| crystal | symmetry | theory | ΔHf [eV per atom] |
|---|---|---|---|
| monoclinic MoNi | No. 11 | PBEsol | -0.05 |